Within HSE06 on r2SCAN geometries, an H atom (neighbours In at 1.76 Å (which has 3 O), In at 2.37 Å (4 O); nearest O at 2.40 and 2.79 Å) at an O vacancy holding one H (charge 0; as H on metal; the missing O was bonded to 3 In; nearest metals In at 2.2 Å, In at 2.3 Å, In at 2.4 Å, Zn at 3.2 Å and In at 3.7 Å) in amorphous InGaZnO4 of low density (4.75 g/cm³) (remark: a learned potential made the glass; it may ionize in a larger cell; this form is never the stable one in HSE06) is found to have a s-orbital spin population in the atom's PAW sphere of 0.003 electrons.
An H atom (neighbours Ga at 1.63 Å (which has 3 O), In at 2.29 Å (4 O), In at 2.31 Å (5 O); nearest O at 2.56 and 2.62 Å) at an O vacancy holding one H (charge 0; as H on metal; the missing O was bonded to 2 In and 1 Ga; nearest metals Ga at 2.0 Å, In at 2.1 Å, In at 2.2 Å, In at 3.2 Å and Zn at 3.3 Å) in amorphous phase of In-Ga-Zn-O with 1:2:1 cation stoichiometry was studied in HSE06 on r2SCAN geometries (remark: a learned potential made the glass; it may ionize in a larger cell; this form is never the stable one in HSE06), where its s-orbital spin population in the atom's PAW sphere equals 0.009 electrons.
Within HSE06 on r2SCAN geometries, an In atom (neighbours O at 2.09 and 2.14 Å; H at 2.02 Å; nearest metal Zn at 3.24 Å; 1.59 Å from the defect) with the most spin in its sphere at an O vacancy holding one H (charge 0; as H on metal; the missing O was bonded to 2 In and 2 Zn; nearest metals In at 1.6 Å, In at 2.1 Å, Zn at 2.3 Å, Zn at 3.1 Å and Zn at 3.5 Å) in amorphous phase of In-Ga-Zn-O with 5:1:6 cation stoichiometry (remark: a learned potential made the glass; it may ionize in a larger cell; this form is never the stable one in HSE06) is found to have a s-orbital spin population in the atom's PAW sphere of 0.258 electrons, a np↑ − np↓ within the atomic PAW sphere of 0.084 electrons and an atomic d spin population ρd within the PAW radius of 0.000 electrons.
An H atom (neighbours Zn at 1.75 Å (which has 2 O), Zn at 1.87 Å (3 O); nearest O at 2.94 and 3.02 Å) at an O vacancy holding one H (charge 0; as H on metal; the missing O was bonded to 1 In and 3 Zn; nearest metals Zn at 1.7 Å, Zn at 2.0 Å, Zn at 2.2 Å, In at 2.7 Å and Zn at 3.2 Å) in a-InZnO (In:Zn = 1:5) was studied in LAK on r2SCAN geometries (remark: a learned potential made the glass), where its s-orbital spin population in the atom's PAW sphere equals 0.030 electrons.
An In atom (neighbours O at 2.07, 2.08, 2.11 and 2.12 Å; nearest metal Zn at 2.91 Å; 4.34 Å from the defect) at an O vacancy with one H 3.6 Å away (charge 0; as H on metal; the missing O was bonded to 1 In, 1 Ga and 2 Zn; the metals nearest to the vacant site are In at 2.0 Å, In at 2.0 Å, Zn at 2.1 Å, Ga at 2.6 Å and Zn at 3.3 Å) in amorphous phase of In-Ga-Zn-O with 1:1:2 cation stoichiometry was studied in DFT (r2SCAN) (remark: a learned potential made the glass; it may ionize in a larger cell; this form is never the stable one in HSE06), where its s-orbital spin population in the atom's PAW sphere equals 0.005 electrons, its np↑ − np↓ within the atomic PAW sphere equals 0.001 electrons and its atomic d spin population ρd within the PAW radius equals 0.000 electrons.
Within LAK on r2SCAN geometries, an O atom (neighbours Ga at 1.85 Å (which has 4 O), Ga at 1.87 Å (4 O), In at 2.37 Å (5 O); 2.79 Å from the defect) at an O vacancy (charge +1; the missing O was bonded to 1 In and 2 Ga; nearest metals Ga at 1.6 Å, In at 1.8 Å, Ga at 2.6 Å, Ga at 3.3 Å and In at 3.4 Å) in a-InGaO (In:Ga = 1:2) (remark: a learned potential made the glass; this form is never the stable one in HSE06) is found to have a s-orbital spin population in the atom's PAW sphere of 0.008 electrons and a np↑ − np↓ within the atomic PAW sphere of 0.051 electrons.
Within LAK on r2SCAN geometries, an In atom (neighbours O at 2.12, 2.15, 2.17, 2.21 and 2.38 Å; H at 2.08 Å; nearest metal Ga at 2.92 Å; 2.08 Å from the defect) at an O vacancy with one H 3.3 Å away (charge 0; as H on metal; the missing O was bonded to 2 In, 1 Ga and 1 Zn; the metals nearest to the vacant site are In at 1.9 Å, In at 2.0 Å, In at 2.6 Å, In at 2.8 Å and Ga at 3.4 Å) in amorphous phase of In-Ga-Zn-O with 2:3:1 cation stoichiometry (remark: a learned potential made the glass; this form is never the stable one in HSE06) is found to have a s-orbital spin population in the atom's PAW sphere of 0.001 electrons, a np↑ − np↓ within the atomic PAW sphere of 0.000 electrons and an atomic d spin population ρd within the PAW radius of 0.000 electrons.
A Zn atom (neighbours O at 1.91, 1.94, 1.98 and 2.02 Å; nearest metal Zn at 2.94 Å; 4.19 Å from the defect) at an O vacancy (charge +1; the missing O was bonded to 2 Ga and 2 Zn; nearest metals Zn at 1.8 Å, Zn at 1.8 Å, Ga at 2.1 Å, Ga at 2.4 Å and Ga at 3.5 Å) in a-GaZnO (Ga:Zn = 2:1) was studied in HSE06 on r2SCAN geometries (remark: a learned potential made the glass; this form is never the stable one in HSE06), where its s-orbital spin population in the atom's PAW sphere equals 0.006 electrons, its np↑ − np↓ within the atomic PAW sphere equals 0.004 electrons and its atomic d spin population ρd within the PAW radius equals 0.000 electrons.